Task: estimate the r²SCAN+U result for CaMn(PO4)2 [C2/m].
Answer: net magnetization 0.00 μB/atom

Task: estimate the r²SCAN+D4 result for SbAs [R-3m].
Answer: net magnetization 0.00 μB/atom

Q: What does HSE06+D3 give for Mg3SbP [C2/m]?
A: The net magnetization is 0.00 μB/atom.

Task: estimate the r²SCAN result for Rh3F4 [P3] (remark: the magnetic order is undecided).
Answer: net magnetization 0.03 μB/atom